Simulation summary

Al8Te4Se3S in P3m1, trigonal (-2.4% equibiaxial strain in (0001)) was studied in r2SCAN+D3(BJ), where its out-of-plane strain ε⊥ for the (0001) orientation equals 1.331 %. Within PBE+D3(BJ), WSeTe in P-6m2, hexagonal (+1% equibiaxial strain in (0001)) is found to have an out-of-plane strain ε⊥ for the (0001) orientation of -0.404 %. Within PBEsol, Nb2TaC3 in P-6m2, hexagonal (+1.2% equibiaxial strain in (0001)) is found to have an out-of-plane strain ε⊥ for the (0001) orientation of -0.342 %. Within PBE, Hf2Ti3N5 in R-3m (+1% biaxial strain in the (0001) plane) is found to have an out-of-plane strain ε⊥ for the (0001) orientation of -0.759 %. Within rev-vdW-DF2, ordered MoSe0.5Te1.5 in P3m1, trigonal (-0.5% equibiaxial strain in (0001)) is found to have an out-of-plane strain ε⊥ for the (0001) orientation of 0.280 %. Cd5S2SeTe2 in R3m, rhombohedral (-2% equibiaxial strain in (0001)) was studied in PBEsol, where its out-of-plane strain ε⊥ for the (0001) orientation equals 1.835 %. Hg2La in P6/mmm, hexagonal (-2% equibiaxial strain in (0001)) was studied in PBE, where its out-of-plane strain ε⊥ for the (0001) orientation equals 2.569 %. Within r²SCAN, CoNiSi4 in R-3m (+1% biaxial strain in the (0001) plane) is found to have an out-of-plane strain ε⊥ for the (0001) orientation of -0.605 %. Within PBE+D3(BJ), NbPBr in P-6m2 (-1% biaxial strain in the (0001) plane) is found to have an out-of-plane strain ε⊥ for the (0001) orientation of 0.549 %. Cr2WMoN4 in P3m1 (-2.4% biaxial strain in the (0001) plane) was studied in PBEsol (remark: doubtful), where its out-of-plane strain ε⊥ for the (0001) orientation equals 1.334 %. Within PBE+D3(BJ), HgPbSeTe in P6_3mc, hexagonal (+1.6% equibiaxial strain in (0001)) is found to have an out-of-plane strain ε⊥ for the (0001) orientation of -1.234 %. 2H-WSe2 in P63/mmc (+1.2% biaxial strain in the (0001) plane) was studied in PBE+D3(BJ), where its out-of-plane strain ε⊥ for the (0001) orientation equals -0.453 %.